Within rev-vdW-DF2, a S atom occupying a Te lattice site (STe) (site 1 of 3) in Pt2Te3 (R-3m) (4.17% S doping) is found to have a density of states within about 0.4 eV of the Fermi energy of 0.337 states/eV per atom.
YPd4Al3 (R-3m) was studied in HISS, where its density of states within about 0.4 eV of the Fermi energy equals 0.325 states/eV per atom.
A Rh atom occupying a Co lattice site (RhCo) (site 1 of 2) in Sc4FeCo3 (I4/mmm) (1 of 12 replaced) was studied in OFR2, where its density of states within about 0.4 eV of the Fermi energy equals 0.706 states/eV per atom.
PtPd3Bi8 (R-3) was studied in v2-sregTM, where its density of states within about 0.4 eV of the Fermi energy equals 0.457 states/eV per atom.
Hf substituting for Y (site 1 of 2) in YPtAs (P63/mmc) (1 in 12) was studied in MS-B86bl, where its density of states within about 0.4 eV of the Fermi energy equals 0.283 states/eV per atom.
CoNi3Ge2Si2 (Amm2) was studied in r²SCAN+rVV10, where its density of states within about 0.4 eV of the Fermi energy equals 0.234 states/eV per atom.
Within r2SCAN, a Sc atom occupying a vanadium lattice site (Sc(V)) in A15 V3Au (Pm-3n) (1 of 24 replaced) is found to have a density of states within about 0.4 eV of the Fermi energy of 1.276 states/eV per atom.
Y3PdZn3Si2 (P31m) was studied in r2SCAN, where its density of states within about 0.4 eV of the Fermi energy equals 0.391 states/eV per atom.
Within r2SCAN, a neutral missing Pd atom (VPd) (site 5 of 5) in WPd12Sn3 (P4/mmm) (supercell of 32 atoms) is found to have a density of states within about 0.4 eV of the Fermi energy of 0.511 states/eV per atom.
Within r2SCAN, a neutral Nb-on-Ru antisite defect (NbRu) in Nb2MoRu (P4/mmm) (supercell of 32 atoms) is found to have a density of states within about 0.4 eV of the Fermi energy of 0.499 states/eV per atom.
LaAlPb2 (P-3m1) was studied in PBEsol+SOC, where its density of states within about 0.4 eV of the Fermi energy equals 0.558 states/eV per atom.
Within r²SCAN+rVV10, a neutral missing S atom (VS) (next to 2 Mo and 1 W) in ordered W0.5Mo0.5S0.5Te1.5 (Pm) (supercell of 24 atoms) is found to have a density of states within about 0.4 eV of the Fermi energy of 0.341 states/eV per atom.
Within rVV10, CuAl2-type Ta2Ni is found to have a density of states within about 0.4 eV of the Fermi energy of 0.933 states/eV per atom.
Within r2SCAN, a Cd atom occupying a Mg lattice site (CdMg) (next to 1 Ca and 11 Mg) in CaMg8 (I4/mmm) (1 of 24 replaced) is found to have a density of states within about 0.4 eV of the Fermi energy of 0.447 states/eV per atom.
A Cd atom occupying a Mg lattice site (CdMg) in Mg2HfPd9 (P4/mmm) (1 of 4 replaced) was studied in r²SCAN+SOC, where its density of states within about 0.4 eV of the Fermi energy equals 0.744 states/eV per atom.
Within HSE06, Pt substituting for Ag (14-fold site) in La4PdAg3 (P4/mmm) (1 in 12) is found to have a density of states within about 0.4 eV of the Fermi energy of 0.710 states/eV per atom.
A neutral Al vacancy (site 3 of 3) in Al5N4P (I-4m2) (50-atom cell) was studied in r2SCAN, where its density of states within about 0.4 eV of the Fermi energy equals 0.148 states/eV per atom.
Within SG4, a Sn atom occupying a Ga lattice site (SnGa) in BaAu2GaGe (Cmme) (1 of 6 replaced) is found to have a density of states within about 0.4 eV of the Fermi energy of 0.487 states/eV per atom.
Al substituting for Zn (site 1 of 3) in Sr2Pt3Zn4In (C222) (1 in 12) was studied in r2SCAN, where its density of states within about 0.4 eV of the Fermi energy equals 0.402 states/eV per atom.
Within r2SCAN, CeCoSi2 (Cmcm) (remark: doubtful: two programs disagree under PBEsol) is found to have a density of states within about 0.4 eV of the Fermi energy of 1.165 states/eV per atom.
Within r2SCAN, a neutral missing vanadium atom (Va(V)) in MgVRu2 (P4/mmm) (supercell of 32 atoms) is found to have a density of states within about 0.4 eV of the Fermi energy of 0.801 states/eV per atom.
Within rev-vdW-DF2, a neutral missing Al atom (VAl) in Ti3MoAl2 (P-3m1) (supercell of 54 atoms) is found to have a density of states within about 0.4 eV of the Fermi energy of 0.671 states/eV per atom.
Ta3MoN2 (P3m1) was studied in HSEsol, where its density of states within about 0.4 eV of the Fermi energy equals 0.400 states/eV per atom.
Within AM05, ZrRuAu2 (P4/mmm) (remark: doubtful) is found to have a density of states within about 0.4 eV of the Fermi energy of 0.238 states/eV per atom.
SrMg2Sn2 (Cmme) was studied in PBEsol, where its density of states within about 0.4 eV of the Fermi energy equals 0.217 states/eV per atom.
Y2Ir3Rh (R-3m) was studied in WC, where its density of states within about 0.4 eV of the Fermi energy equals 0.719 states/eV per atom.
Ta substituting for Zr (14-fold site) in Zr5Ga4 (P63/mcm) (1 in 20) was studied in HSE06, where its density of states within about 0.4 eV of the Fermi energy equals 0.676 states/eV per atom.
Within r²SCAN+SOC, a neutral Mo-on-W antisite defect (MoW) in NbWMo2 (P4/mmm) (supercell of 32 atoms) is found to have a density of states within about 0.4 eV of the Fermi energy of 0.474 states/eV per atom.
A Zn atom occupying a Cu lattice site (ZnCu) (next to 8 Cu) in β1-Cu3Al (4.17% Zn doping) was studied in PBEsol, where its density of states within about 0.4 eV of the Fermi energy equals 0.273 states/eV per atom.
CaAu2Al (P6_3/mmc) was studied in r2SCAN, where its density of states within about 0.4 eV of the Fermi energy equals 0.358 states/eV per atom.
Within HSE06, a neutral missing Si atom (VSi) in Ti3SiGe2 (P6_3/mmc) (supercell of 36 atoms) is found to have a density of states within about 0.4 eV of the Fermi energy of 0.315 states/eV per atom.
NbW2S3Te3 (Cm) was studied in rev-vdW-DF2, where its density of states within about 0.4 eV of the Fermi energy equals 0.362 states/eV per atom.